1. the reaction SiI2OC(CH3)(CHC(CH3)(O))* → acac* + SiI2* on Ni/Si-terminated NiSi(010) (axes b < a < c), acac: acetylacetonate: rev-vdW-DF2 (remark: the saddle has no imaginary mode on a rigid slab; the barrier may be too low, as DFT didn't follow the whole path) TS O···Si distance (bond cleavage) 2.56 Å, q$_{Bader}$(ads) at the TS -1.70 e, ZPE difference between transition state and initial state -0.05 eV
2. TiF$_{3}$-NH$_{2}$ + H$_{3}$PO$_{4}$ reaction in water (Ti–N cleavage, cluster model of an oxidized Ti nitride surface), 3 further explicit waters, etchant at 1 mol/L, a path on which the metal first binds the new group: PBE0-D3(BJ)/SMD//B3LYP-D4 (remark: this method missed its lab check; includes the metal's uptake of water; the metal may hold too few waters) Gibbs free energy of association of the separated reactants into the reactant complex at 25 °C -89.7 kJ mol⁻¹, free energy of the Ti–O bond-forming transition state TS1 relative to the isolated reactants at 25 °C -66.2 kJ mol⁻¹, G(first intermediate) − G(separated reactants) at 25 °C (intermediate with the bond intact and a new non-water group on the metal) -76.2 kJ mol⁻¹, Gibbs energy ΔG of transition state 2 (transfer of hydrogen) relative to the infinitely separated reactants at 25 °C -66.2 kJ mol⁻¹, Gibbs free energy of the second intermediate (bond intact, new non-water ligand on the metal) relative to the separated reactants at 25 °C -110.7 kJ mol⁻¹, Gibbs energy of the third activated complex (breaking of the Ti-N bond and transfer of H) minus that of the separated reactants at 25 °C -64.7 kJ mol⁻¹
3. monoclinic HfO$_{2}$, titanium–carbon defect pair (Ti$_\text{Hf}$–C$_\text{O}$), charge +1, spin 1/2, on the O site with 3 Hf at a mean 2.08 Å, about C1 symmetry, nucleus: C with 1 O at 1.39 Å, 1 Ti at 1.96 Å and 2 Hf at 2.36 to 2.68 Å, part of the defect and with the most spin: r2SCAN on HSE06 geometries (remark: this charge is never the stable one) Voronoi spin population of the atom 0.598 electrons
4. amorphous In-Zn oxide (In:Zn = 5:1), O atom (bonded to 3 In and 1 Zn; 2.64 Å from the defect) at interstitial H (charge -1; as H on metal; nearest metals Zn at 1.7 Å, In at 2.0 Å, Zn at 2.5 Å, Zn at 3.2 Å and In at 3.3 Å): HSE06 on r2SCAN geometries (remark: such values missed their lab check; a learned potential made the glass; usually not the lowest form at this charge) ¹⁷O quadrupole coupling constant (C_Q) -1.56 MHz
5. low-density amorphous InGaZnO$_{4}$ (5.53 g/cm³), O atom (neighbours Ga at 1.81 Å (which has 4 O), Zn at 2.11 Å (4 O), In at 2.24 Å (4 O), In at 2.49 Å (5 O); 2.14 Å from the defect) at an O vacancy (charge +2; the missing O was bonded to 2 In and 1 Ga; nearest metals In at 2.2 Å, Ga at 2.3 Å, In at 2.4 Å, In at 3.3 Å and Ga at 3.6 Å), 1 eV broadening, energy scale calibrated to ZnO's measured peak: LAK with a full core hole on r2SCAN geometries (remark: such values missed their lab check; a learned potential made the glass) E$_{peak}$ (O K-edge XAS, peak 5 of 5) 546.5 eV
6. interstitial O near the interface of Hf0.5Zr0.5O2/SiO2 on Si(001), 2.6 Å into the amorphous SiO2 from interface 4, the lower (001) face of Si against SiO2, bonded to 1 O + 1 Si at charge 0: HISS (remark: one site in one model; shallow levels aren't counted) equilibrium charge state for any Fermi level position in the Si gap 0.00 e
7. MoO$_{2}$Br$_{2}$* dissociation to MoO$_{2}$Br* + Br* on CO/Mo(110) with 10.7 CO species/nm², 1.12 nm² cell: r2SCAN+rVV10//rev-vdW-DF2 (remark: the same calculation in rev-vdW-DF2 missed its lab check on clean surfaces' barriers; the saddle has no imaginary mode on a rigid slab) transition-state destabilisation relative to the clean surface, both energies referenced to the gas (positive = less stable) 4.29 eV
8. clean (11$\bar{2}$0)-oriented AlN surface, reaction GaCl3(g) → GaCl2* + Cl* (dissociative adsorption; GaCl2 goes to the Al atom and Cl to the N atom) at two bonded surface atoms (bare Al and bare N), 1.07 nm² cell: transition-state theory on r2SCAN+rVV10 (remark: this method missed its lab check on barriers) log10 reaction rate (s⁻¹ per free site, from the gas, 1 Torr, 1350 °C) 3.1, log10 reaction rate (s⁻¹ per free site, from the gas, 1 Torr, 1600 °C) 3.0, log_10 k(1100 °C) for barrier crossing by the adsorbed reactant (k in s⁻¹) 2.6, log_10 k(1350 °C) for barrier crossing by the adsorbed reactant (k in s⁻¹) 4.3, log_10 k(1600 °C) for barrier crossing by the adsorbed reactant (k in s⁻¹) 5.6
9. Si(100)-(2×1), with one Cl on each dimer atom, etch step (*Ge)(*Si)SiCl2 + Cl(g) → (*Ge)SiCl3 + *Si• (Cl• breaking the Si-Si back bond; once the site has reacted with 1 Cl2; Ge in place of one of the site's Si neighbours), 1.18 nm² cell: r2SCAN+rVV10 (remark: not checked against measurements; includes the strain of a crowded layer; without the halogen atom's spin-orbit coupling) ΔE$_{rxn}$ (separated reactants → product, best site found) -2.57 eV
10. ZnTe [F-43m], vanadium (V, which isn't a vacancy) on Zn's site: DD-RSH-CAM (remark: this method missed its lab check on levels) emission bandwidth at 300 K for electron capture by a center of charge +1 0.28 eV
11. a free-standing (0001) film of 6 cation layers cut from wurtzite (P63mc) GaN, 2×2 cell, with 1 × (N³⁻ added on the positive face and N³⁻ taken off on the negative face) per 35 Å² cell: r2SCAN+rVV10 (remark: not checked against measurements) mean cation Bader charge Q$_{B}$ in cation layer 1 from the positively polarised surface 1.55 e, mean cation Bader charge Q$_{B}$ in cation layer 2 from the positively polarised surface 1.61 e, mean cation Bader charge Q$_{B}$ in cation layer 3 from the positively polarised surface 1.62 e, mean cation Bader charge Q$_{B}$ in cation layer 4 from the positively polarised surface 1.62 e, mean cation Bader charge Q$_{B}$ in cation layer 5 from the positively polarised surface 1.62 e, mean cation Bader charge Q$_{B}$ in cation layer 6 from the positively polarised surface 1.48 e
12. amorphous In-Zn-O with In:Zn = 1:1, O atom (bonded to 1 In and 3 Zn; 2.88 Å from the defect) at an O vacancy holding two H (charge 0; as two H on metals; the missing O was bonded to 3 In; nearest metals In at 1.9 Å, In at 2.3 Å, In at 2.4 Å, Zn at 3.2 Å and Zn at 3.3 Å): r²SCAN (remark: not checked against measurements; a learned potential made the glass; includes a lasting rearrangement of the glass; with the core hole its sign may differ) initial-state O 1s binding energy relative to the average for oxygen in the defect-free film 0.19 eV, initial-state O 1s core-level binding energy shift relative to the same atom in the defect-free structure -0.10 eV
13. gas-phase proton-transfer reaction RuCl₂(CO)₃ + HCOOH → Ru(HCOO)Cl(CO)₃ + HCl: ωB97X-D3(BJ) d(Ru-Cl) for the reacting bond of reactant 1 2.31 Å, Ru-Cl Mayer BO (reacting bond, reactant 1) 0.95, Ru Hirshfeld charge (first reactant) 0.39 e, d(H–O) of the reacting bond in the second reactant 0.97 Å, Mayer bond order (MBO) of the reactive H–O bond in the second reactant 0.95
14. amorphous In-Zn-O with In:Zn = 1:2, In atom (bonded to 6 O; 2.62 Å from the defect) at an O vacancy holding two H (charge +2; as one H on metal and a hydroxyl; the missing O was bonded to 1 In and 3 Zn; nearest metals Zn at 1.7 Å, In at 1.9 Å, Zn at 2.2 Å, Zn at 2.7 Å and In at 3.3 Å): r²SCAN (remark: such values missed their lab check, which had only other elements; a learned potential made the glass) ¹¹⁵In NQCC (C_Q) -116 MHz, electric field gradient asymmetry parameter 0.61
15. Co at the Σ3(111)[1$\bar{1}$0] coherent twin boundary in fcc Ir, substituting for Ir, 3.12 solute atoms per nm²: PBEsol + Landauer transport (remark: the same calculation in r2SCAN missed its lab check on pure metals' clean boundaries; what a magnetic solute adds depends strongly on the functional; may not be converged) RA of the spin-up channel alone 0.508 fΩ m², AR_↓ 0.289 fΩ m²
16. Si-H bond oxidation by H$_{2}$O$_{2}$ in aqueous solution (Si cluster model SiH(SiH$_{3}$)(OH)-H), 3 further explicit waters, etchant at 1 mol/L, multistep oxidation: ωB97M-V/C-PCM//B3LYP-D4 (remark: this method missed its lab check; the change with temperature is unreliable) log10 of the Eyring rate constant per bond (s⁻¹) at 80 °C and 1 M etchant -7.9